the gas-phase dissociation Te(NH2)(OtBu)⁺ → Te(OtBu) + NH2⁺ was studied in ωB97M-V//ωB97X-D3(BJ) (remark: not checked against measurements), where its ΔE_diss(0 K) equals 5.90 eV.
Within r²SCAN+rVV10 with HSE06 band edges + a hydrogenic model with r²SCAN's band mass, Li at the Ge position (LiGe) in Ge₄Se₃S (space group P1̄) (ordered alloy, 2i site with mixed 1 S / 2 Se coordination, mean neighbour distance 2.53 Å, growth regime giving the lowest formation energy, Li and Ge chemical potentials of -2.18 and 0 eV referenced to the elemental phases) (remark: not checked against measurements) is found to have an E_f(q = 0, EF = E_VBM) of 1.02 eV.
the reaction SiCl4* → SiCl3* + Cl* on Si-terminated MnP-type RhSi(011) (axes b < a < c) precovered with 3.8 CH2CHCH2 per nm² (cell cross-section 1.58 nm^2) was studied in harmonic transition-state theory on RPBE//rev-vdW-DF2 (remark: counts from the reactant's rearranged layer; the top may be too high, as its layer is in a higher form than the reactant's; the barrier may be too low, as DFT didn't follow the whole path; may be too fast, as any rise to the separated fragments isn't counted), where its log10 of the reactive sticking coefficient at 300 °C, neglecting site blocking by the layer equals -29.1.
Within HSE06-D3(BJ)//r²SCAN+rVV10, the reaction Bi (adatom) + Si (top layer) → Bi (top layer) + Si (adatom) (an adatom's exchange into the top layer) on clean Si(001)-2×1 at an in-plane strain of −3.0% (periodic surface cell, 2.22 nm²) (remark: not checked against measurements) is found to have a reaction energy (negative = exothermic) of -0.01 eV and a reaction energy into the product at the optimal site identified of -0.22 eV.